First-principles data

A hydrogen interstitial defect (H_i) in CaMg2Bi2 (P-3m1) was studied in r2SCAN+rVV10 with HSE06 band edges (remark: further charges may be stable), where its trap level E_t − E_v (+/−) equals 0.10 eV and its trap depth E_c − E_t (+/−) equals 1.02 eV.